Simulation summary

r2SCAN meta-GGA run on Sc3ZrGe3 (space group R3c, rhombohedral) finished: bulk modulus K = 95 GPa
the study of doping limits (r2SCAN+rVV10, against HSE06's band edges) run on In4Se3S (space group P63mc, hexagonal) finished: upper limit of the Fermi level under n-type doping, measured down from the CBM = -0.72 eV, p-type doping limit above the VBM = -0.14 eV
GW (G0W0 from r2SCAN) run on TiTaSbO6 (space group P-1, triclinic) finished: calculated band-gap energy = 4.25 eV
r2SCAN meta-GGA run on Nb5B6 (space group Cmmm, orthorhombic), (1 3 1) facet (remark: on (131), next to B and Nb) finished: r2SCAN E_act for H2_ads dissociation = 0.28 eV, transition-state energy ETS for dissociative adsorption of H2 (r²SCAN) = -0.16 eV, adsorption energy ΔE_ads of H2 dissociated into neighboring fragments, calculated with r2SCAN = -0.48 eV
r2SCAN+rVV10 run on TaMo (space group Cmmm, orthorhombic) finished: G = 81 GPa, E-modulus = 219 GPa
r2SCAN meta-GGA run on C15 HfW2 (space group Fd-3m), (311) surface finished: electron work function = 4.03 eV
the study of a defect (r2SCAN+rVV10, against HSE06's band edges) run on V2O5 (space group C2/m, monoclinic), Ti dopant on a vanadium site finished: defect formation enthalpy at mid-gap EF under the growth conditions most favourable to the defect = 1.76 eV
r2SCAN meta-GGA run on Na2MgSiO4 (space group Pc) finished: depth of the in-gap state of the self-trapped hole = 2.17 eV, self-trapping energy EST of a hole = 0.83 eV
r2SCAN meta-GGA run on LiCo4O8 (space group R-3m, rhombohedral) finished: V/N = 10.0 Å^3/atom
r2SCAN+rVV10 run on BiSbSi2Te6 (space group R3, rhombohedral) finished: V/N = 33.0 Å^3/atom
the study of a defect (r2SCAN+rVV10, against HSE06's band edges) run on Ag2SnTe2Se (space group Cmc21, orthorhombic), Zn in an interstitial position finished: defect formation enthalpy at mid-gap EF under the growth conditions most favourable to the defect = 1.65 eV, interstitial formation energy at mid-gap (elemental reference) = 0.30 eV
HSE06 hybrid DFT run on K2PdF5 (space group Cmcm, orthorhombic) finished: calculated minimum direct energy gap = 3.00 eV, calculated E_gap with SO coupling = 2.95 eV
r2SCAN meta-GGA run on Gd2AuGe (space group Amm2) finished: V/N = 24.4 Å^3/atom
r2SCAN meta-GGA run on Ga2Ge2O7 (space group C2/c, monoclinic) finished: V/N = 12.1 Å^3/atom
r2SCAN meta-GGA run on CaLaCo4As4 (space group P4/mmm, tetragonal) finished: ρ = 7.07 g/cc, energy above the lowest-energy combination of other phases = 33 meV/atom, cohesive energy Ec = 4.32 eV per atom, total density of states (TDOS) at EF = 0.49 per eV per atom
PBE0 run on CuZr7O16 (space group P1, triclinic) (remark: the magnetic order is undecided) finished: magnetic moment = 0.00 μB/atom